{"formula": "β-gallium oxide", "sg": "C2/m, no. 12", "case": "defect pair of an In-on-Ga substitution and an O self-interstitial, charge -1, spin 1/2, on the Ga site with 6 O at a mean 2.00 Å, about C1 symmetry, nucleus: O with 3 Ga at 1.80 to 1.97 Å, 4.54 Å from the atom with the most spin", "xc": "HSE06 hybrid DFT", "remark": "this charge is never the stable one", "¹⁷O principal hyperfine coupling constant (smallest in magnitude) [MHz]": -5.19, "¹⁷O principal hyperfine coupling constant (middle by magnitude) [MHz]": -5.30, "¹⁷O principal hyperfine coupling constant (largest in magnitude) [MHz]": -13.6, "core-polarisation term of the isotropic ¹⁷O HFCC [MHz]": 2.11}
{"formula": "a-In–Ga–Zn–O with cation ratio In:Ga:Zn = 2:1:3", "case": "12 O atoms (those within 4 Å of the defect) at an O vacancy (charge +2; the missing O was bonded to 1 Ga and 3 Zn; nearest metals Zn at 2.3 Å, Zn at 2.4 Å, Zn at 2.6 Å, Ga at 3.0 Å and Zn at 3.4 Å)", "xc": "r2SCAN meta-GGA", "remark": "not checked against measurements; a learned potential made the glass; without the cell's charged background, about 0.2 eV higher per unit of positive charge", "average initial-state O 1s core-level binding energy shift relative to the same atoms in the defect-free structure [eV]": 0.10}
{"formula": "Ni3Si", "sg": "Pm-3m", "case": "In migration by the interstitial mechanism", "xc": "RPBE on r2SCAN geometries", "remark": "not checked against measurements; a lower, disordered structure isn't counted", "migration barrier in all three dimensions [eV]": 1.81, "transition-state solution energy of In, highest saddle, vs. elemental bulk In [eV]": 6.43}
{"formula": "one H sitting in an O vacancy of amorphous In-Mg oxide having In:Mg = 5:1", "xc": "HSE06 (relaxed in HSE06)", "remark": "a learned potential made the glass; not checked against measurements; the RPA puts such levels lower in energy; only 6 of 12 sites gave a value; leaves out sites that trap nothing; some of its traps are shallow in r2SCAN, and may ionise in a larger cell", "σ of ε(+1/-1) over sites [eV]": 0.34, "SD of the (+1/-1) CTL over sites, with any downhill hop taken in both charge states [eV]": 0.39}